| compound | symmetry | case | experimental value | theory | remark | result |
|---|---|---|---|---|---|---|
| bromellite (BeO) | - | +2.4% biaxial strain in (101̄0), no Poisson relaxation | - | revPBE+D3(BJ) | doubtful | lowest optical phonon at the zone centre (negative if imaginary) 358.3 cm⁻¹ |
| hexagonal TaBaSe₂ | P6̄m2 | - | - | DFT-PBEsol | - | lowest optical phonon at the zone centre (negative if imaginary) -45.50 cm⁻¹ |
| inverse perovskite Ti₃AlN | - | uniaxial strain ∥ [110]: +2% | - | SevenNet-l3i5 (machine-learned potential) | - | lowest optical phonon at the zone centre (negative if imaginary) 156.4 cm⁻¹ |
| Cd5S4Se | I4/mmm | - | - | PET-OMat-S (machine-learned potential) | - | lowest optical phonon at the zone centre (negative if imaginary) 36.34 cm⁻¹ |
| orthorhombic K₂S₃ | Cmc2₁ | +3% biaxial strain parallel to (001) | - | DFT-PBEsol | - | lowest optical phonon at the zone centre (negative if imaginary) 60.47 cm⁻¹; mean electronic relative permittivity 4.254; long-wavelength refractive index (mean over directions) 2.062 |
| orthorhombic Ti₂CdPb | Pmmm | +0.75% biaxial strain parallel to (001) | - | WC | - | lowest optical phonon at the zone centre (negative if imaginary) 67.00 cm⁻¹ |
| AlN | - | -2.4% biaxial strain in (101̄0), no Poisson relaxation | unstrained AlN (P63mc): electronic permittivity 4.6 | DFT-PBE | - | lowest optical phonon at the zone centre (negative if imaginary) 234.2 cm⁻¹; mean electronic relative permittivity 4.473 |
| orthorhombic ordered Sn₀.₅Ge₀.₅O₂ | Cmmm | [010] axis strained by +1.5%, remaining dimensions unchanged | - | PET-MAD-S 1.6 (machine-learned potential) | - | lowest optical phonon at the zone centre (negative if imaginary) 140.4 cm⁻¹ |
| monoclinic GeSn₂N₄ | P2₁/m | +1.8% [100]/[010] shear strain | - | DFT-PBEsol | - | lowest optical phonon at the zone centre (negative if imaginary) 61.02 cm⁻¹ |
| Li2HgPb | P63/mmc | - | - | DFT-PBEsol | doubtful: differences from other cells or methods may come from unequal k-meshes, smearings or other settings | lowest optical phonon at the zone centre (negative if imaginary) -47.35 cm⁻¹ |
| cubic NaScPd₆O₈ | Pm3̄ | - | - | DFT-PBEsol | - | lowest optical phonon at the zone centre (negative if imaginary) 126.1 cm⁻¹ |
| rhombohedral GdGa₃O₆ | R3 | - | - | SevenNet-l3i5 (machine-learned potential) | - | lowest optical phonon at the zone centre (negative if imaginary) 124.2 cm⁻¹ |
| tetragonal CeCo₂Ga₂ | I4/mmm | - | - | PET-OMat-S (machine-learned potential) | - | lowest optical phonon at the zone centre (negative if imaginary) 73.38 cm⁻¹ |
| hexagonal LiNi₆P₄ | P6̄m2 | - | - | SevenNet-0 (machine-learned potential) | - | lowest optical phonon at the zone centre (negative if imaginary) 97.71 cm⁻¹ |
| tetragonal KLaZr₂O₆ | P4/mmm | - | - | PBEsol+U | - | lowest optical phonon at the zone centre (negative if imaginary) -79.73 cm⁻¹ |
| Ga3Al2Sb2As3 | R3m | - | - | MACE-MPA-0 (machine-learned potential) | - | lowest optical phonon at the zone centre (negative if imaginary) 37.68 cm⁻¹ |
| In2CoF4 | I4/mmm | - | - | PET-OMat-S (machine-learned potential) | - | lowest optical phonon at the zone centre (negative if imaginary) -58.77 cm⁻¹ |
| cubic GaB₃P₄ | P4̄3m | - | - | PET-MAD-S 1.6 (machine-learned potential) | - | lowest optical phonon at the zone centre (negative if imaginary) 194.5 cm⁻¹ |
| alpha-cristobalite SiO2 | P41212 | -1% uniaxial strain along [001] | - | DFT-PBEsol | - | lowest optical phonon at the zone centre (negative if imaginary) 43.84 cm⁻¹ |
| orthorhombic ordered Mg₀.₅Zn₀.₅O | Cmmm | +1.6% biaxial strain parallel to (001) | - | DFT-PBE | - | lowest optical phonon at the zone centre (negative if imaginary) 75.36 cm⁻¹ |
| WS₂ | - | sheet, under an in-plane biaxial strain of +1.5% | - | SCAN | - | lowest optical phonon at the zone centre (negative if imaginary) 300.3 cm⁻¹ |
| monoclinic ordered PdGe₀.₂₅Si₀.₇₅ | Pm | - | - | PET-OMat-S (machine-learned potential) | - | lowest optical phonon at the zone centre (negative if imaginary) 81.74 cm⁻¹ |
| tetragonal AlBN₂ | P4̄m2 | - | - | DFT-PBEsol | - | lowest optical phonon at the zone centre (negative if imaginary) 423.5 cm⁻¹; mean electronic relative permittivity 4.859 |
| trigonal Bi₆Te₅Se | P3m1 | - | - | GFN1-xTB (tight binding) | - | lowest optical phonon at the zone centre (negative if imaginary) 14.04 cm⁻¹ |
| trigonal ordered Si₀.₅Ge₀.₅ | P3̄m1 | +2.4% biaxial strain parallel to (0001) | - | Tersoff (force field) | - | lowest optical phonon at the zone centre (negative if imaginary) 82.52 cm⁻¹ |
| ScHF2 | P4/mmm | - | - | DFT-PBE | - | lowest optical phonon at the zone centre (negative if imaginary) 106.3 cm⁻¹; mean electronic relative permittivity 2.764 |
| trigonal ordered Ge₀.₂₅Si₀.₇₅ | P3m1 | +2% biaxial strain parallel to (101̄0) | - | DFT-PBE | - | lowest optical phonon at the zone centre (negative if imaginary) 91.27 cm⁻¹ |
| tetragonal PtSe | P4₂/mmc | lattice parameters set to PtS values | - | DFT-PBEsol | - | lowest optical phonon at the zone centre (negative if imaginary) 83.41 cm⁻¹ |
| HfNi2 | Fd-3m | on the lattice of HfZn2 | - | DFT (r2SCAN) | - | lowest optical phonon at the zone centre (negative if imaginary) -29.69 cm⁻¹ |
| rhombohedral ordered AlP₀.₅As₀.₅ | R3̄m | - | - | DFT-PBEsol | - | lowest optical phonon at the zone centre (negative if imaginary) 141.1 cm⁻¹ |
| 2H-SnS₂ | - | - | - | r2SCAN+rVV10 | - | lowest optical phonon at the zone centre (negative if imaginary) 210.7 cm⁻¹ |
| ZrGeSi4N8 | R3m | - | - | PET-OMAD-S (machine-learned potential) | - | lowest optical phonon at the zone centre (negative if imaginary) 127.1 cm⁻¹ |